First-principles data

formula	system	method	remark	E$_{TS}$ relative to the gas-phase reactant [eV]
the reaction AlH3(N(CH3)3)* → AlH2(N(CH3)3)* + H* on Rh(111) precovered with 2.5 Me-amd per nm²	1.57 nm² cell, Me-amd: N,N'-dimethylacetamidinate	optB88-vdW//rev-vdW-DF2	the same calculation in rev-vdW-DF2 missed its lab check on clean surfaces' barriers	-3.02